Computed values

Q: What does DFT (r2SCAN) give for La4Cu5As8 in Amm2?
A: The 5d orbital population per La atom (occupied states) is 2.1, the 4f orbital population per La atom (occupied states) is 0.2, the occupied La 4f band center relative to the Fermi level is -1.83 eV, the 3d orbital population per Cu atom (occupied states) is 9.7, the occupied Cu 3d band center relative to the Fermi level is -3.06 eV and the 4s orbital population per As atom (occupied states) is 1.6.

Q: What does hybrid DFT (HSE06) give for AcMnCuH$_6$ in P$\bar{6}$m2?
A: The theoretical electronic band gap is 0.0 eV.

Q: What does DFT (r2SCAN) give for Co$_8$Pt$_3$ in C2/m?
A: The shortest Co–Co bond length is 2.51 angstrom and the distance between the nearest cobalt and platinum atoms is 2.55 angstrom.

Task: estimate the r²SCAN+U result for Li$_2$FeTiO$_4$ in Cc.
Answer: m* of holes at 14° from the normal to (100) 17 mₑ, hole band mass in a direction inclined at 14° to [001] 38 mₑ and hole effective mass along the b axis 48 mₑ